First-principles data

According to PBEsol, ZnAg₂Sc (110) (space group P4mm) (11.7 Å film) has a surface formation energy of 1.09 J/m².
According to HISS, NiAs-type CoSb (11-20) (5.7 Å film) (remark: doubtful: it includes the strain energy of another functional's geometry) has a surface formation energy of 0.07 J/m².
According to r2SCAN, Nb₂YB₆ (10-10) (space group P6/mmm) (14.1 Å film) has a surface formation energy of 3.68 J/m².
At the PBEsol level, the (010) surface of PtNi4CuAl4 (space group Amm2) (7.6 Å film) shows a surface formation energy of 1.98 J/m².
According to HSE06, the (11-20) surface of NaLiCuF6 (space group P312) (10.1 Å film) (remark: doubtful: it includes the strain energy of another functional's geometry) has a surface formation energy of -0.02 J/m².
At the LDA level, the (110) surface of PtGaAl4 (space group I41/amd) (10.5 Å film) (remark: doubtful: it includes the strain energy of another functional's geometry) shows a surface formation energy of 1.38 J/m².
At the PBEsol level, SrHSBr (11-20) (space group P6₃mc) (9.3 Å film) shows a surface formation energy of 0.29 J/m².
At the HSE12s level, the (100) surface of La3Cu2Zn7 (space group C2/m) (8.8 Å film) (remark: doubtful: it includes the strain energy of another functional's geometry) shows a surface formation energy of 0.91 J/m².
According to vdW-DF-cx, CuSbSe (100) (space group Pmn2₁) (7.7 Å film) (remark: doubtful: it includes the strain energy of another functional's geometry) has a surface formation energy of 0.66 J/m².
At the PBEsol level, the (001) surface of CsAuSe2S (space group C2/c) (10.6 Å film) shows a surface formation energy of 0.12 J/m².
According to SevenNet-0 (machine-learned potential), Ga₅VTi₄ (101) (space group P4/mmm) (8.1 Å film) has a surface formation energy of 1.80 J/m².
At the MEAM (force field) level, PdCo (10-10) (space group P-3m1) (6.8 Å film) shows a surface formation energy of 1.89 J/m².